DFT-r2SCAN run on hafnium disilicide [Cmcm], nearest-neighbor Vac_Si–Nᵢ pair, vacancy on the 4c Si site whose nearest neighbor is Si at 2.58 Å, in a hole beside the vacant site (remark: not checked against measurements) finished: formation energy relative to that of off-center N on Si's site, at the 4c Si site whose nearest neighbor is Si at 2.58 Å = -0.09 eV, formation energy relative to that of N's most stable site (extreme Hf-rich limit, where a native defect costs no energy) = 1.20 eV, formation energy relative to that of N's most stable site (extreme Si-rich limit, where a native defect costs no energy) = 2.62 eV, formation energy relative to that of N's most stable site (chemical potentials midway between their two extremes) = 1.24 eV